First-principles data

formula; symmetry; case; theory; remark; E_f [eV]
yttrium gallium aluminum nitride (YGaAl2N4); P3m1, trigonal; neutral missing N atom (next to 1 Al), vs. pure elements, 32 atoms/cell; revPBE; doubtful: it includes the strain energy of another functional's geometry; 3.4
rock-salt BiY; -; neutral interstitial Y, Y-rich environment, 32 atoms per supercell; GGA-PBE; doubtful; 3.2
HfZrO4; I41/a; neutral O vacancy, 24-atom cell, from the pure elements; SevenNet-l3i5+D3(BJ) (machine-learned potential); -; 6.2
strontium zirconium titanium oxide (Sr3ZrTi2O9); P-3m1, trigonal; neutral missing Ti atom, vs. pure elements, 30 atoms/cell; MACE-MPA-0 (machine-learned potential); -; 14.4
tetragonal GeO2; -; neutral missing O atom, Ge-rich environment, 48 atoms per supercell; GGA-PBE; doubtful: it includes the strain energy of another functional's geometry; 1.9
In2Al2P3Bi; Pm, monoclinic; neutral antisite Bi on the In sublattice (next to 1 Bi and 3 P), vs. pure elements, 32 atoms/cell; PET-OMat-S (machine-learned potential); -; 1.5
RuNi2AgAl4 intermetallic; P4/mmm, tetragonal; neutral missing Ni atom (site 1 of 2), vs. pure elements, 32 atoms/cell; GGA-PBEsol; doubtful: it includes the strain energy of another functional's geometry; 1.3
Zr3Si3N8; R3, rhombohedral; neutral interstitial F atom, vs. pure elements, 28 atoms/cell; RPBE; doubtful: it includes the strain energy of another functional's geometry; -1.2
Ni8GeSi3; Pm, monoclinic; neutral missing Ni atom (site 2 of 8), vs. pure elements, 24 atoms/cell; GGA-PBEsol; -; 1.2
ZnCd2STe2; P3m1, trigonal; neutral antisite Te on the Cd sublattice (next to 3 S and 1 Te), vs. pure elements, 24 atoms/cell; GGA-PBE; doubtful: it includes the strain energy of another functional's geometry; 2.9
Zn4TeSe3; R3m, rhombohedral; neutral missing Se atom (site 2 of 3), vs. pure elements, 32 atoms/cell; r²SCAN; doubtful: it includes the strain energy of another functional's geometry; 3.8
WHfCN; P3m1, trigonal; neutral antisite C on the N sublattice, vs. pure elements, 36 atoms/cell; WC; doubtful: it includes the strain energy of another functional's geometry; 2.0
Pb3SiGe2C6; P31m, trigonal; neutral missing C atom (next to 1 Ge and 3 Pb), vs. pure elements, 36 atoms/cell; r2SCAN+rVV10; doubtful: it includes the strain energy of another functional's geometry; -0.9
GeSSe; P3m1, trigonal; neutral antisite Se on the S sublattice (site 1 of 2), vs. pure elements, 24 atoms/cell; PBE+D3; -; 0.2
HInO2; Pmn21; neutral H vacancy, 32-atom cell, from the pure elements; GGA-PBEsol; doubtful: it includes the strain energy of another functional's geometry; 3.1
GeSi2N4; I-42d, tetragonal; neutral antisite Si on the Ge sublattice, vs. pure elements, 28 atoms/cell; GGA-PBE; -; -2.3
lead tin sulfide (PbSnS2); Amm2, orthorhombic; neutral missing S atom (5-fold site), vs. pure elements, 24 atoms/cell; r2SCAN+rVV10+SOC; doubtful: it includes the strain energy of another functional's geometry; 2.3
rubidium hafnium oxide (Rb2Hf2O5); P4/mmm, tetragonal; neutral missing Rb atom (20-fold site), vs. pure elements, 36 atoms/cell; PET-OMat-S+D3(BJ) (machine-learned potential); -; 2.7
Al6ZnSiN8; Pm, monoclinic; neutral missing Al atom (site 1 of 4), vs. pure elements, 32 atoms/cell; MACE-MPA-0+D3(BJ) (machine-learned potential); -; 8.6
Pt3Ag; Cmmm; neutral Pt vacancy (site 1 of 2), under +0.5% of biaxial strain in the (110) plane, 32-atom cell, Pt-rich; BLYP; doubtful: it includes the strain energy of another functional's geometry; -0.1
tantalum niobium carbide (TaNbC2); P3, trigonal; neutral missing Ta atom (site 1 of 3), vs. pure elements, 36 atoms/cell; r²SCAN; -; 6.3
calcium platinum oxide (Ca2Pt3O8); R-3m, rhombohedral; neutral missing Ca atom, vs. pure elements, 26 atoms/cell; PET-OMat-S (machine-learned potential); -; 7.8
H-phase AlTi2N; -; neutral missing N atom, vs. pure elements, 32 atoms/cell; GGA-PBEsol; -; 5.1
Ge3Si3N8; Imm2; neutral Si vacancy (6-fold site), 28-atom cell, from the pure elements; PBE+D3; doubtful: it includes the strain energy of another functional's geometry; 9.1
Cu2AlSn; P-6m2; neutral Cu-on-Al antisite, 32-atom cell, from the pure elements; DFT-LDA; doubtful: it includes the strain energy of another functional's geometry; 1.4
yttrium tantalum niobium oxide (Y2TaNbO8); C2, monoclinic; neutral interstitial O, vs. pure elements, 24 atoms/cell; GGA-PBE; doubtful: it includes the strain energy of another functional's geometry; 1.8
Si5C4Ge; Cm, monoclinic; neutral missing Si atom (site 5 of 5), vs. pure elements, 30 atoms/cell; PET-OMat-S (machine-learned potential); -; 0.4
alpha-LiIO3; -; neutral antisite Li on the I sublattice, vs. pure elements, 30 atoms/cell; PBEsol+D3(BJ); doubtful: it includes the strain energy of another functional's geometry; 3.9
SrPt2 intermetallic; Fd-3m, cubic; neutral missing Sr atom, Pt-rich environment, 24 atoms per supercell; GGA-PBEsol; -; -0.2
tantalum oxide (Ta2O5); Cmmm, orthorhombic; neutral interstitial Ta, Ta-rich environment, 28 atoms per supercell; GGA-PBEsol; -; 2.8
titanium niobium oxide (TiNbO4); P-421m, tetragonal; neutral antisite Ti on the Nb sublattice, vs. pure elements, 24 atoms/cell; GGA-PBE; doubtful: it includes the strain energy of another functional's geometry; -1.7
ZrTa2C3; P-3m1; neutral Zr vacancy, 24-atom cell, from the pure elements; DFT-LDA; doubtful: it includes the strain energy of another functional's geometry; 6.8